DFT results

At the one-shot HSE06 on r2SCAN+rVV10 orbitals and geometries level, a free-standing (211) film of 2 cation layers cut from antipolar orthorhombic (Pbca) ZrO2 (indexed on a 10.1 × 5.3 × 5.1 Å cell, bare) (remark: this method missed its lab check; it may have no barrier to the lower form; only metastable; the k-mesh can miss a band edge) shows an ionisation potential from the bulk valence band maximum averaged over the two faces of 8.06 eV. According to one-shot HSE06 on r2SCAN+rVV10 orbitals and geometries, a free-standing (-101) slab of monoclinic (P21/c) HfO2 with 8 cation layers (35 Å² surface cell, 3 NH3 added to each of the top and bottom faces) (remark: this method missed its lab check; some molecules are loosely bound and turn easily; sensitive to the arrangement of H; the k-mesh can miss a band edge) has an ionization energy (IE) from the bulk VBM to the higher of the two faces' vacuum levels of 5.41 eV and an ionisation energy from the bulk band edge (face with the lower vacuum level) of 4.89 eV.